First-principles data

gas-phase negative ion formation via e⁻ + GeF2Cl → GeF2⁻ + Cl
functional: r²SCAN-D4//ωB97X-D3(BJ)
remark: not checked against measurements
thermochemical onset at 0 K: 0.99 eV

Cu (Fm-3m), cleavage through a sheet of Nb on Cu sites in the (111) plane, 4.52 Nb per nm² or 1 per 4 primitive cells of the plane, neutral cell, cut between atomic planes 2.06 Å apart
functional: r²SCAN+rVV10 on r²SCAN geometries
remark: not checked against measurements
energy per unit cross-sectional area to cleave into two relaxed surfaces: 3.61 J/m²

AlN (P63mc), slip by [0001] on (10-10), between atomic planes 1.79 Å apart
functional: DFT-r2SCAN
Burgers vector magnitude of the slip: 4.979 angstrom

single cobalt solute atom on a substitutional site 2.2 Å below the (110) surface of tantalum
functional: BEEF-vdW on rescaled rev-vdW-DF2 geometries
remark: the same calculation in rev-vdW-DF2 missed its lab check on pure metals; its moment differs between functionals, so its structure may too; reference state: a lower magnetic state may have been missed
segregation energy relative to the equivalent site 4.6 Å below the surface (negative if this site is favored): 0.29 eV

a-InGaZnO4 obtained at a quenching rate of 270 K ps⁻¹, O atom (bonded to 2 Ga and 2 Zn at 1.85 to 2.08 Å), quenched structure 8, no defects
functional: LAK on r²SCAN geometries
remark: such values missed their lab check; a learned potential made the glass
¹⁷O C_Q: -2.80 MHz

non-crystalline In-Ga oxide of metal composition In:Ga = 2:1, O atom (bonded to 3 In and 1 Ga; 2.78 Å from the defect) at an O vacancy holding one H (charge +1; as H on metal; the missing O was bonded to 1 In and 2 Ga; nearest metals Ga at 2.1 Å, Ga at 2.5 Å, In at 3.1 Å, Ga at 3.2 Å and Ga at 3.6 Å)
functional: LAK on r²SCAN geometries
remark: such values missed their lab check; a learned potential made the glass
¹⁷O C_Q: 2.47 MHz

hexagonal Ir3Zr5 (P6_3/mcm), r2SCAN-relaxed structure
functional: r²SCAN+SOC
areal ballistic conductance for transport normal to the (0001) plane: 0.455 ×10¹⁵ S/m²
areal ballistic conductance for transport normal to the (10-10) plane: 0.217 ×10¹⁵ S/m²
areal ballistic conductance for transport normal to the (11-20) plane: 0.217 ×10¹⁵ S/m²
areal ballistic conductance for transport normal to the (10-11) plane: 0.395 ×10¹⁵ S/m²

Si(100)-(2×1) with two H per dimer, one on each dimer atom, reaction Si-H* + HfCp2Cl2 → Si-Cl* + HfH(C5H5)2Cl (HfCp2Cl2 = dichlorobis(cyclopentadienyl)hafnium), 10 Pa gas pressure, 1.18 nm² cell
functional: transition-state theory on HSE06-D3(BJ)//r²SCAN+rVV10
remark: not checked against measurements
common logarithm of k_des in s⁻¹ for the volatile product at 250 °C: 12.8

substitutional Zn at a lattice site 4.5 Å below the stepped Rh(211) surface
functional: BEEF-vdW on rescaled rev-vdW-DF2 geometries
remark: the same calculation in rev-vdW-DF2 missed its lab check on pure metals
substitution energy of Zn for Rh relative to bulk Zn and bulk Rh: -0.40 eV

monoclinic HfO2 (P21/c), Al on Hf's site next to N on O's site, charge +3, at a 3-fold site of O, C1 symmetry
functional: RPBE at r²SCAN's lattice
minimum N-O bond distance at the defect site: 1.314 angstrom
mean Al–O distance (defect Al to 3 O neighbours): 1.851 angstrom

unsupported 6-cation-layer (001) slab cleaved from ferroelectric o-ZrO2 (Pca21), polar axis c, with 1 × (O²⁻ added on the positive face and O²⁻ taken off on the negative face) per 27 Å² cell, faces named by its polarization as cut
functional: r²SCAN+rVV10
remark: not checked against measurements; the film left that phase as it relaxed, and what it became depends on the search
half the slab's total excess 2D stress along the 5.06 Å lattice vector (tensile positive): 0.20 N/m
excess in-plane normal force per unit width per face perpendicular to the 5.06 Å cell edge (positive in tension): 2.77 N/m
absolute excess shear stress per surface along the 5.06 Å lattice vector: 1.48 N/m

OH- and NH-terminated β-Si3N4(0001) (6.0 OH/nm², 6.0 NH/nm²), reaction O-[C3H9Si]* + MoO2Cl2 → O-MoOCl2(O[C3H9Si])* at a full inhibitor layer of (dimethylamino)trimethylsilane (bound by SiMe3(NMe2) + H* → SiC3H9* + C2H7N; 2.0 per nm²), 10 Pa gas pressure, 1.50 nm² cell
functional: transition-state theory on HSE06-D3(BJ)//r²SCAN+rVV10
remark: not checked against measurements; the slab has a lower form; with estimated vibrations
log10(k/s⁻¹) from the adsorbed state at 400 °C: -7.6

dissociation of adsorbed SiH2CH3 into adsorbed CH3 and adsorbed SiH2 on the Ru/Si-terminated (110) surface of CsCl-type RuSi
functional: r²SCAN+rVV10//rev-vdW-DF2
remark: the same calculation in rev-vdW-DF2 missed its lab check
activation energy from the adsorbed reactant: 1.30 eV

scission of CH2CH* into CH2C* and H* on the (100) face of the δ phase of Ni2Si terminated by Ni (axes b < a < c)
functional: rev-vdW-DF2
remark: this method missed its lab check
activation energy from the adsorbed reactant: 0.90 eV

amorphous oxide with a metal composition of In:Ga:Zn = 1:3:6, O atom (bonded to 2 Ga and 2 Zn; 3.26 Å from the defect) at interstitial H (charge -1; as a hydroxyl; nearest metals Ga at 2.3 Å, Zn at 2.4 Å, Zn at 2.7 Å, Zn at 2.8 Å and In at 3.0 Å)
functional: HSE06 on r²SCAN geometries
remark: such values missed their lab check; a learned potential made the glass; metals trap two of the electrons, and in HSE06 such forms are almost never as stable as charge +1
¹⁷O C_Q: -2.74 MHz

amorphous In-Ga-Zn oxide (In:Ga:Zn = 1:3:2), O atom (neighbours Ga at 1.86 Å (which has 4 O), Ga at 2.14 Å (5 O), In at 2.25 Å (4 O), In at 2.52 Å (4 O); 2.91 Å from the defect) at an O vacancy (charge +1; the missing O was bonded to 2 In, 1 Ga and 1 Zn; nearest metals In at 2.0 Å, In at 2.0 Å, Ga at 2.2 Å, Zn at 2.5 Å and Zn at 3.6 Å)
functional: HSE06 on r²SCAN geometries
remark: not checked against measurements; a learned potential made the glass; this form is never the stable one in HSE06
¹⁷O Fermi contact term: -163 MHz
smallest-magnitude principal component of the oxygen-17 hyperfine interaction: -149 MHz
intermediate-magnitude principal component of the oxygen-17 hyperfine interaction: -151 MHz
largest-magnitude principal value of the ¹⁷O hyperfine tensor: -190 MHz

gaseous HfCp(OH)2, name: (cyclopentadienyl)dihydroxohafnium
functional: binary-encounter-Bethe (BEB) theory on Hartree-Fock orbitals with an ωB97M-V threshold
remark: not checked against measurements; Hartree-Fock's electronic state may differ from DFT's
total electron-impact ionization cross section at 8 eV: 0.569 Å²
total electron-impact ionization cross section at 10 eV: 1.27 Å²
total electron-impact ionization cross section at 12 eV: 2.30 Å²
total electron-impact ionization cross section at 15 eV: 4.02 Å²
total electron-impact ionization cross section at 20 eV: 7.70 Å²
total electron-impact ionization cross section at 30 eV: 13.2 Å²

a shorted capacitor of polar (Pca21) Hf0.5Zr0.5O2 (001) between Mo(110) electrodes, 8 cation planes thick, ordered alloy, bcc Mo strained to fit the film, abrupt single-domain model, polarization counted from cubic fluorite
functional: LDA on r²SCAN+rVV10 geometries
remark: the same calculation in HSE06 missed its lab check
electron Schottky barrier height with polarization pointing away from the interface: 1.32 eV
φ_Bn at the interface where P points from the film into the electrode: 1.12 eV
φ_Bp at the interface where P points from the electrode into the film: 2.66 eV
hole barrier Φ_h at the interface with positive bound polarization charge: 2.87 eV

amorphous SiO2 with 4.1 Si-CH3 groups/nm², C atom (bonded to 3 H and C; one of 3 alike) of intact adsorbed AlEt3, coverage 0.69 × 10¹⁴ cm⁻²
functional: HSE06 ΔSCF on r²SCAN+rVV10 geometries
remark: not checked against measurements; one small patch, and a learned potential made the glass; at best metastable, as a reacted form is lower
C 1s binding energy shift relative to C bonded to 3 H and C in gas-phase AlEt3: -1.53 eV

gaseous IrO4, name: iridium tetroxide
functional: ωB97X-D3(BJ)
Ir(center)–O(ligand) distance: 1.704 angstrom
minimum O-Ir-O angle: 107 °
maximum O-Ir-O angle: 115 °

MoF6 + CH3CH(CH3)OH → Mo(CH3CH(CH3)O)F5 + HF (protonolysis, gas phase)
functional: ωB97X-D3(BJ)
internuclear separation of the reacting Mo–F bond in the first reactant: 1.82 angstrom
Mayer bond order of the reacting Mo-F bond in the first reactant: 0.97
Hirshfeld partial charge on the Mo atom of the first reactant: 1.15 e
internuclear distance of the reacting H–O bond in the second reactant: 0.96 angstrom
Mayer's bond order for the reacting hydrogen-oxygen bond in the second-listed reactant: 0.98

Ga2O3 with an amorphous structure, O atom (of a hydroxyl; neighbours Ga at 1.85 Å (which has 4 O), Ga at 2.16 Å (5 O); H at 0.985 Å; 0.99 Å from the defect) at an O vacancy holding two H (charge +2; as one H on metal and a hydroxyl; the missing O was bonded to 3 Ga; nearest metals Ga at 1.8 Å, Ga at 1.8 Å, Ga at 2.6 Å, Ga at 3.1 Å and Ga at 3.5 Å)
functional: HSE06 ΔSCF on r²SCAN geometries
remark: a learned potential made the glass; without the cell's charged background, about 0.2 eV higher per unit of positive charge
O 1s XPS binding energy shift vs. the mean over O atoms in the defect-free film: 1.32 eV

the reaction CH2C* → CH2* + C* on Al-terminated θ-CuAl2(001)
functional: harmonic transition-state theory on rev-vdW-DF2
remark: this method missed its lab check on barriers
log10 of the forward rate constant in s⁻¹ at 200 °C: -4.7
log10 of the forward rate constant in s⁻¹ at 300 °C: -1.6
log10 of the forward rate constant in s⁻¹ at 400 °C: 0.6
common logarithm of the rate constant of the back reaction in s⁻¹ per site, at 300 °C and unit coverages: -2.9

hexagonal lanthana (P-3m1), Sb-for-La substitution, charge -2, on the O site with 4 La at 2.37 to 2.45 Å, atom: O with 1 Sb at 2.17 Å, 5 La at 2.54 to 3.00 Å and 1 O at 2.78 Å, 2.2 Å from the defect
functional: HSE06 ΔSCF on r²SCAN geometries
remark: such values missed their lab check
O 1s XPS chemical shift vs. the equivalent site in the defect-free crystal: 0.66 eV
O 1s core-level binding energy shift relative to the average over O sites in the perfect crystal: 0.40 eV